Hf1 Mg1 S2(101̄1) surface (#194)
functional: DFT-r2SCAN
γ_surf: 1.3 J m⁻²

Co3 Fe6 Ge2 Sn7 (#191)
functional: DFT-PBEsol
net magnetic moment μ: 0.0 μB per atom

Mo1 Si4 W1 (#123)
functional: DFT-r2SCAN
modulus of rigidity (G): 203 GPa
Young's modulus E: 469 GPa

Ba4 Ga3 O18 Pb2 Ta3 (#44)
functional: DFT-HSE06
theoretical bandgap: 5.3 eV

B5 Ba10 Cu1 N12 (#121)
functional: DFT-r2SCAN
density: 4.94 g cm⁻³
signed distance to the hull of all other phases (positive above): 20 meV/atom
cohesive energy per atom: 5.10 eV/atom

Cs1 F3 Pb1 (#63)
functional: DFT-HSE06
theoretical bandgap: 4.8 eV

Cu4 I1 Sn2 (#166)
functional: r2SCAN+rVV10
net magnetic moment μ: 0.0 μB per atom

Ag2 Cd1 Ge1 Te4 (#121)
functional: r2SCAN+rVV10
atomic volume: 32 Å^3/atom

B4 Ga3 O12 Tl1 (#148)
functional: DFT-r2SCAN
net magnetic moment μ: 0.0 μB per atom

Eu1 Hf1 Sc22 Se24 Te12 (#25)
functional: r2SCAN+rVV10
remark: the magnetic order is undecided
net magnetic moment μ: 0.1 μB per atom

N8 Nb4 Ta3 (#187)
functional: DFT-r2SCAN
net magnetic moment μ: 0.0 μB per atom

Ge1 Pb1 Sn2 Te4 (#160)
functional: the study of doping limits (r2SCAN+rVV10, against HSE06's band edges)
p-type pinning energy relative to the VBM: -0.28 eV
n-type Fermi-level pinning position below the conduction band edge: 0.62 eV

HgZnSeS (R3m)
functional: DFT-HSE06
theoretical bandgap: 1.2 eV

Mg3 O4 Zn1 (#139)
functional: DFT-HSE06
theoretical bandgap: 4.3 eV

Au1 Er2 (#62)
functional: DFT-r2SCAN
B0: 73 GPa

N3 Ti4 (#139)
functional: DFT-r2SCAN
density: 5.15 g cm⁻³
signed distance to the hull of all other phases (positive above): 42 meV/atom
cohesive energy per atom: 6.46 eV/atom
Fermi-level density of states: 0.52 per eV per atom